{"compound": "aqueous [Pb(C2H3O2)2(H2O)]", "system": "roughly square pyramidal, singlet, ligand bound by 4 carboxyl O; ligand, in any protonation state: acetate", "method": "ωB97M-V/SMD//B3LYP-D4 with no outer waters", "lowest Wiberg bond order from Pb to the ligand's carboxyl O": 0.15, "highest Wiberg bond order from Pb to the ligand's carboxyl O": 0.33, "Wiberg bond order from Pb to water": 0.20}